Crystal, Symmetry, System, Functional, Remark, Result
bare Si(111) reconstructed 2×2 with adatoms and rest atoms, -, "surface Si atom (bonded to H and 3 Si; 1.1 Å below the adsorbate-free surface's top heavy atom) beside reacted HCl (split into Cl (on Si) and H (on Si)), surface concentration Γ = 0.65 nm⁻²", r2SCAN+rVV10, the real surface's full reconstruction is left out; other products may be lower, bonded Si–H distance 1.49 Å; Si–Si bond length 2.34 Å
bare Co(0001), -, "Si atom (bonded to 2 H and 2 I) of intact adsorbed SiH2I2, coverage 1.19 per nm²", r2SCAN+rVV10, "at best metastable, as a reacted form is lower", bonded Si–H distance 1.48 Å; bonded Si–I distance 2.53 Å; height h above the top non-H atom of the adsorbate-free slab 3.6 Å
zinc-blende gallium monophosphide, F-43m, "substitutional Si on the Ga site neighboring an interstitial H atom, q = 0, C3v", r2SCAN, -, "Si–H bond length at the defect (64-site supercell, single k-point) 1.532 Å; net spin magnetic moment 0 μ_B"